Computed values

- L12 TaIr3, averaged over orientations, single crystal with fully diffuse surfaces: r²SCAN + a Boltzmann size-effect model (remark: not checked against measurements; its bulk resistivity comes from a calculation that missed its lab check) square-wire resistivity at 295 K (5 nm wide) 34.9 μΩ cm, square-wire resistivity at 295 K (10 nm wide) 21.6 μΩ cm, square-wire resistivity at 295 K (20 nm wide) 14.7 μΩ cm, square-wire resistivity at 295 K (50 nm wide) 10.5 μΩ cm
- ScNi (Pm-3m), (111) top surface, current in that plane and perpendicular to [10-1], single crystal with fully diffuse surfaces: r²SCAN + a Boltzmann size-effect model (remark: not checked against measurements; its bulk resistivity comes from a calculation that missed its lab check) square-wire resistivity at 295 K (5 nm wide) 24.1 μΩ cm, square-wire resistivity at 295 K (10 nm wide) 15.8 μΩ cm, square-wire resistivity at 295 K (20 nm wide) 11.8 μΩ cm